Calculated properties

According to r2SCAN+U, ZrNiF6 [No. 148] has a density of 3.82 g/cm³ and an energy above competing phases of 19 meV/atom.